DFT results

Crystal, Space group, Case, Functional, Result
diamond (C), -, "substitutional Al neighboring substitutional S (AlC–SC), charge 0, spin 1/2, about Cs symmetry, nucleus: C with 3 C at 1.48 to 1.55 Å and 1 S at 1.71 Å, 1.71 Å from the atom with the most spin, mean of 2 alike", hybrid DFT (HSE06), isotropic ¹³C hyperfine coupling constant 156 MHz; anisotropic ¹³C HFC A_aniso (A∥ = A_iso + 2A_aniso) 19.6 MHz; integrated spin magnetization in the atom's Voronoi volume 0.181 electrons; N_s↑ − N_s↓ in the atom's PAW sphere 0.023 electrons; p-projected spin magnetization within the atom's PAW sphere 0.100 electrons
3C-SiC, -, "Ni on the Si site (NiSi), 3C polytype, charge +1, spin 1/2, about C3v symmetry, nucleus: C with 4 Si at 1.88 to 1.89 Å, 4.72 Å from the atom with the most spin, mean of 3 alike", PBEsol on HSE06 geometries, isotropic ¹³C hyperfine coupling constant 8.65 MHz; anisotropic ¹³C HFC A_aniso (A∥ = A_iso + 2A_aniso) 2.83 MHz; integrated spin magnetization in the atom's Voronoi volume 0.025 electrons
monoclinic HfO2, P21/c, "C on O's site next to W on Hf's site, charge -1, spin 1/2, on the O site with 4 Hf at a mean 2.20 Å, about C1 symmetry, nucleus: C with 1 W at 1.85 Å and 3 Hf at 2.26 to 2.32 Å, part of the defect, 1.85 Å from the atom with the most spin", hybrid DFT (HSE06), isotropic ¹³C hyperfine coupling constant -12.5 MHz; anisotropic ¹³C HFC A_aniso (A∥ = A_iso + 2A_aniso) 4.12 MHz; integrated spin magnetization in the atom's Voronoi volume -0.055 electrons; N_s↑ − N_s↓ in the atom's PAW sphere -0.003 electrons; p-projected spin magnetization within the atom's PAW sphere -0.037 electrons